Computed values

Ba2TlVO6 in Fm-3m | PBE0 | theoretical band-gap energy 3.5 eV
Sc2RuZn2 in I4/mmm | r2SCAN meta-GGA | unit-cell parameter a 3.234 Å | c-axis length 16.20 Å | mass density 6.309 g/cm^3 | average nearest-neighbor distance ⟨dNN⟩ 2.695 Å
K2NaIrH6 in Fm-3m, biaxially strained by -0.8% in the (110) plane | DFT (PBEsol) | energy difference ΔE with respect to the unstrained lattice 0.365 meV atom⁻¹ | mean in-plane stress (negative in compression) -0.581 GPa
Na2Pd3O4 in Immm, uniaxially strained by +2% along [001] | HSE06 hybrid DFT | theoretical lowest direct bandgap 1.951 eV | energy difference ΔE with respect to the unstrained lattice 1.504 meV atom⁻¹ | uniaxial tensile stress (negative in compression) 1.906 GPa